{"formula": "Mg6CrN5", "sg": "P63/mcm", "xc": "r2SCAN shifted to the HSE06 gap", "static index of refraction (electronic only)": 2.25, "ε_∞": 5.08, "refractive index at 589 nm": 2.44, "zero-frequency electronic birefringence Δn(0)": 0.077, "birefringence at 589 nm": 0.243, "optical absorption edge at 1 μm⁻¹ (direct transitions only) [eV]": 2.25}
{"formula": "La3BiSe6", "sg": "Cmc21", "xc": "r2SCAN+rVV10 shifted to the HSE06 gap", "static index of refraction (electronic only)": 2.81, "ε_∞": 7.87, "refractive index at 589 nm": 3.32, "zero-frequency electronic birefringence Δn(0)": 0.235, "birefringence at 589 nm": 0.443, "optical absorption edge at 1 μm⁻¹ (direct transitions only) [eV]": 2.17}
{"formula": "half-Heusler TaIrGe", "xc": "r2SCAN shifted to the HSE06 gap", "static index of refraction (electronic only)": 3.88, "ε_∞": 15.1, "refractive index at 589 nm": 4.49, "optical absorption edge at 1 μm⁻¹ (direct transitions only) [eV]": 2.48, "theoretical onset energy in excess of the band gap E_g [eV]": 0.86, "optical absorption edge at 10 μm⁻¹ (direct transitions only) [eV]": 2.76}
{"formula": "Na₃Fe(SO₄)₃", "sg": "R3̄", "xc": "r2SCAN+U shifted to the HSE06 gap", "static index of refraction (electronic only)": 1.64, "ε_∞": 2.69, "refractive index at 589 nm": 1.67, "zero-frequency electronic birefringence Δn(0)": 0.006, "birefringence at 589 nm": 0.012, "Abbe's number": 25}
{"formula": "Sr₂CuSbS₅", "sg": "Cmc2₁", "xc": "r2SCAN shifted to the HSE06 gap", "static index of refraction (electronic only)": 4.38, "ε_∞": 19.2, "refractive index at 589 nm": 2.35, "zero-frequency electronic birefringence Δn(0)": 1.711, "birefringence at 589 nm": 0.338, "optical absorption edge at 1 μm⁻¹ (direct transitions only) [eV]": 0.50}
{"formula": "CsCl-type SrO", "xc": "r2SCAN shifted to the HSE06 gap", "static index of refraction (electronic only)": 1.95, "ε_∞": 3.79, "refractive index at 589 nm": 1.98, "Abbe's number": 37, "optical absorption edge at 1 μm⁻¹ (direct transitions only) [eV]": 4.39, "theoretical onset energy in excess of the band gap E_g [eV]": 0.07, "experiment": "SrO (rock-salt, Fm-3m): refractive index = 1.87 (at 589 nm), electronic permittivity = 3.45"}
{"formula": "PuSnCl₅ (plutonium tin chloride)", "sg": "P2₁/m", "xc": "r2SCAN+rVV10 shifted to the HSE06 gap", "static index of refraction (electronic only)": 1.93, "ε_∞": 3.72, "refractive index at 589 nm": 1.97, "zero-frequency electronic birefringence Δn(0)": 0.077, "birefringence at 589 nm": 0.089, "Abbe's number": 28}
{"formula": "Rb₂CaCd₂S₄ (rubidium calcium cadmium sulfide)", "sg": "C2/m", "xc": "r2SCAN+rVV10 shifted to the HSE06 gap", "static index of refraction (electronic only)": 2.09, "ε_∞": 4.38, "refractive index at 589 nm": 2.19, "zero-frequency electronic birefringence Δn(0)": 0.063, "birefringence at 589 nm": 0.073, "Abbe's number": 15}
{"formula": "Ca2CrSbO6", "sg": "P21/c", "xc": "r2SCAN+U shifted to the HSE06 gap", "static index of refraction (electronic only)": 1.97, "ε_∞": 3.88, "refractive index at 589 nm": 2.01, "zero-frequency electronic birefringence Δn(0)": 0.009, "birefringence at 589 nm": 0.009, "Abbe's number": 34}
{"formula": "Rb₃PbMn₂F₉ (rubidium lead manganese fluoride)", "sg": "P3̄m1", "xc": "r2SCAN+U shifted to the HSE06 gap", "static index of refraction (electronic only)": 1.56, "ε_∞": 2.45, "refractive index at 589 nm": 1.58, "zero-frequency electronic birefringence Δn(0)": 0.003, "birefringence at 589 nm": 0.002, "Abbe's number": 43}
{"formula": "Rb₃PbIn₃O₈ (rubidium lead indium oxide)", "sg": "R3̄m", "xc": "r2SCAN shifted to the HSE06 gap", "static index of refraction (electronic only)": 1.90, "ε_∞": 3.60, "refractive index at 589 nm": 1.95, "zero-frequency electronic birefringence Δn(0)": 0.096, "birefringence at 589 nm": 0.105, "Abbe's number": 21}
{"formula": "C₁₅H₁₂O₄", "sg": "P2₁", "xc": "r2SCAN+rVV10 shifted to the HSE06 gap", "static index of refraction (electronic only)": 1.86, "ε_∞": 3.44, "refractive index at 589 nm": 1.96, "zero-frequency electronic birefringence Δn(0)": 0.167, "birefringence at 589 nm": 0.179, "Abbe's number": 7.3}